First-principles data

* zinc-blende NNb, under 1.5 GPa: DFT-HSE06 average DOS within approximately ±0.2 eV of the Fermi level 0.565 states/eV per atom, avg. Fermi velocity v$_{F}$ 4.616 10⁵ m/s
* Al$_{7}$Ti [Fm-3m], +2% (001) biaxial strain, out-of-plane dimension fixed: DFT-PBEsol average DOS within approximately ±0.2 eV of the Fermi level 0.667 states/eV per atom, elastic strain energy 8.181 meV atom⁻¹, average in-plane stress (tensile positive) 3.948 GPa
* PdAg2CuIn2 [P3m1]: DFT-PBEsol average DOS within approximately ±0.2 eV of the Fermi level 0.260 states/eV per atom
* TiNiGe [P-6m2]: OFR2 average DOS within approximately ±0.2 eV of the Fermi level 0.654 states/eV per atom, avg. Fermi velocity v$_{F}$ 3.037 10⁵ m/s
* CaGePdSn [R3m], lattice fixed to that of CaPdGaGe: vdW-DF2 average DOS within approximately ±0.2 eV of the Fermi level 0.449 states/eV per atom, avg. Fermi velocity v$_{F}$ 5.024 10⁵ m/s
* Cr$_{2}$GeMnSe$_{6}$ [R3]: TM average DOS within approximately ±0.2 eV of the Fermi level 0.348 states/eV per atom, degree of spin polarisation around E$_{F}$ 61.90 %, largest single-site spin moment (m$_{max}$) 3.708 μB
* ZrAgGa [P63/mmc], on the lattice of ZrCuGa: DFT-HSE06 average DOS within approximately ±0.2 eV of the Fermi level 0.561 states/eV per atom
* NiPd$_{3}$ [Cmmm]: DFT-HSE06 average DOS within approximately ±0.2 eV of the Fermi level 0.401 states/eV per atom, degree of spin polarisation around E$_{F}$ -47.11 %, Voigt–Reuss–Hill shear modulus 68.78 GPa, VRH Young's modulus 181.4 GPa, largest single-site spin moment (m$_{max}$) 1.430 μB, Poisson's ratio from the Hill-averaged bulk and shear moduli 0.318
* Ag$_{2}$S$_{5}$Sb$_{2}$Se [Cm], under 3 GPa: DFT-HSE06 (remark: doubtful: the average over energy may be far from the value at the Fermi level itself, and can even change the other way) average DOS within approximately ±0.2 eV of the Fermi level 0.392 states/eV per atom
* ZrW2TaC4 [C2/m]: DFT-PBEsol average DOS within approximately ±0.2 eV of the Fermi level 0.274 states/eV per atom
* FeIr$_{3}$Nb$_{2}$ [Cmmm]: DFT-r2SCAN average DOS within approximately ±0.2 eV of the Fermi level 0.470 states/eV per atom, degree of spin polarisation around E$_{F}$ -29.31 %, Voigt–Reuss–Hill shear modulus 127.3 GPa, VRH Young's modulus 329.3 GPa, largest single-site spin moment (m$_{max}$) 2.472 μB, Poisson's ratio from the Hill-averaged bulk and shear moduli 0.293
* Al$_{3}$Ga$_{2}$Hg$_{3}$Pd [P-62m], lattice fixed to that of Mg$_{3}$PdGa$_{2}$Al$_{3}$: DFT (LDA) average DOS within approximately ±0.2 eV of the Fermi level 0.362 states/eV per atom